Computed values

r2SCAN gives the Hf-Pt-Ni compound Hf$_{2}$Pt$_{3}$Ni$_{3}$ (space group Pmmm) (remark: doubtful: the average over energy may be far from the value at the Fermi level itself, and can even change the other way) a density of states within about 0.4 eV of the Fermi level of 0.216 states/eV per atom.
HSE06 gives neutral interstitial S in scandium palladium sulfide ScPd$_{5}$S (space group P4/mmm) (28-atom cell) a density of states within about 0.4 eV of the Fermi level of 0.299 states/eV per atom.